Computed values

1. FeCo4NiPd2 (space group Cm): PET-OMat-S (machine-learned potential) volume 12.3 Å³ per atom